First-principles data

Formula  Space group  Case  Method  Remark  Result  measured
cubic tellurium (Te)  Pm-3m  (001)-oriented surface, film thickness 19.2 Å  PBE  -  ⟨d_NN⟩ 3.137 Å; film thickness (nucleus to nucleus) 15.85 Å; shortest interatomic distance 3.134 Å  -
MoRu  P-6m2  (11-20) surface, 6.8 Å film  PBEsol  -  specific surface energy 3.0 J m⁻²  -
W3Mo5N8  P-6m2  S substituting for N (site 4 of 4), 12.5% S  r2SCAN  -  average DOS within approximately ±0.4 eV of the Fermi level 0.465 states/eV per atom  -
trigonal C4Si3Ta  P3m1  -  PBEsol  -  lowest zone-centre optic mode frequency (negative when imaginary) 82.64 cm⁻¹  -
AuGaO2  P63/mmc  neutral Au vacancy, 32-atom cell  PBE  -  mean radial displacement of the defect's first coordination shell (positive outward) 0.058 Å; largest atomic shift in the host crystal 0.058 Å  -
FeB-type titanium monosilicide  -  (001)-oriented surface, film thickness 10.0 Å  AM05  -  average DOS within approximately ±0.2 eV of the Fermi level 0.856 states/eV per atom  -
hexagonal La2O3  P-3m1  (0001) surface, 12.4 Å film  r²SCAN+rVV10  doubtful: it includes the strain energy of another functional's geometry  specific surface energy 1.0 J m⁻²  -
orthorhombic Al5Ta3  Pmmm  point defect Zr_Ta (next to 10 Al and 2 Ta), +1.2% equibiaxial strain parallel to (010), Zr doping level 8.33%  PBE  -  average DOS within approximately ±0.4 eV of the Fermi level 0.477 states/eV per atom  -
orthorhombic HfO8TaTi2  Cmm2  -  r2SCAN  -  highest spin magnetic moment among all atomic sites 0.416 Bohr magnetons  -
monoclinic Nb3O2S2  Pm  -  PBEsol  -  average DOS within approximately ±0.4 eV of the Fermi level 0.395 states/eV per atom  -
orthorhombic CN3Ti4  Pmmm  point defect Cl_N (site 2 of 2), dopant: Cl, 16.7%  PW91  -  average DOS within approximately ±0.4 eV of the Fermi level 0.420 states/eV per atom  -
wurtzite copper(I) iodide  P63mc  (10-10)-oriented surface, film thickness 11.1 Å  PBE  -  computed smallest direct gap 1.429 eV  bulk CuI (F-43m): band gap = 2.9 eV (298 K, direct)
delta-titanium hydride  -  point defect Mn_Ti, 1 out of 8  PBEsol  -  average DOS within approximately ±0.4 eV of the Fermi level 0.406 states/eV per atom; spin polarization P close to the Fermi level -18.61 %; total spin magnetic moment of the cell 2.401 Bohr magnetons; highest spin magnetic moment among all atomic sites 2.317 Bohr magnetons  -
rhombohedral GaIn6Sb7  R3m  neutral point defect In_Sb (site 5 of 7), 42-atom simulation cell, with respect to the elemental phases  LDA  doubtful: it includes the strain energy of another functional's geometry  formation energy 1.3 eV  -
trigonal ordered Cd0.5Zn0.5O  P3m1  neutral point defect V_Cd, simulation box of 36 atoms  r2SCAN  -  computed max. energy gap near E_F 0.524 eV; computed energy of the lowest unoccupied state relative to the highest occupied state 0.000 eV  -
rock-salt barium sulfide  Fm-3m  -  PBE  -  low-frequency dielectric constant 15  static permittivity = 11.3